First-principles data

Task: estimate the r2SCAN result for neutral interstitial Cu (Cu$_{i}$) in rhombohedral SnSi$_4$C$_5$ (space group R3m) (40-atom simulation cell, with respect to the elemental phases).
Answer: E$_f$ 5.48 eV

Task: estimate the PBE result for neutral interstitial O (O$_{i}$) in NiAs-type SnPt (space group P6$_3$/mmc) (in the tin-rich limit, using a cell of 32 atoms).
Answer: E$_f$ 0.15 eV

Q: What does PW91 give for a monoclinic Zr$_6$CN$_5$(100) slab (space group C2/m) (film thickness 9.7 Å)?
A: The work function Φ is 2.15 eV.

Task: estimate the PBE+D3(BJ) result for monoclinic Mg$_2$ClBr$_3$ (space group P2/m).
Answer: electron effective mass m* 0.31 m_0

Q: What does PBE give for a neutral Ba interstitial in rock-salt BaS (space group Fm-3m) (32-atom cell) (remark: doubtful: the moment doesn't fit the electron count, so bands are partly filled on this k-mesh)?
A: The net spin magnetisation per cell is 0.752 μB and the largest local spin magnetic moment μ$_{spin}$ is 0.028 μB.

Q: What does PBEsol give for a substitutional P impurity at the S site (P$_{S}$) (next to 1 Cd and 3 Hg) in trigonal HgCdSTe (space group P3m1) (substitution level 1/8)?
A: The cell parameter a is 4.347 angstrom, the lattice constant c is 14.39 angstrom, the average of the 4 shortest interatomic distances from the doping site is 2.458 angstrom and the volume change per atom is -0.462 %.

Task: estimate the PET-OMAD-S (machine-learned potential) result for a substitutional Se impurity at the S site (Se$_{S}$) (next to 1 Cd and 3 Hg) in trigonal HgCdS$_2$ (space group P3m1) (substitution level 1/18).
Answer: energy of substitution 0.06 eV

Task: estimate the PBE result for a substitutional P impurity at the Si site (P$_{Si}$) (next to 2 C) in monoclinic GeSi$_3$C$_3$Sn (space group Cm) (x_P = 16.7%).
Answer: DOS within ~0.4 eV of E$_F$ 0.141 states/eV per atom

Q: What does vdW-DF-cx give for a substitutional O impurity at the N site (O$_{N}$) in rock-salt HfN (space group Fm$\bar{3}$m) (substitution level 1/16)?
A: The DOS within ~0.4 eV of E$_F$ is 0.291 states/eV per atom.

Task: estimate the LDA result for a tetragonal Ti$_2$CN(110) slab (space group P4/mmm) (film thickness 4.2 Å).
Answer: calculated band gap 0.00 eV

Q: What does HSE06 give for the (110) surface of ThSiO4 (space group I41/amd) (10.1 Å film)?
A: The electron affinity (EA) is 2.27 eV.

Q: What does PBE give for a neutral Zn vacancy (site 1 of 2) in MgCd2Zn3O6 (space group C2) (36-atom cell)?
A: The mean outward NN displacement Δr around the defect is 0.367 angstrom and the max. displacement of host atoms is 0.408 angstrom.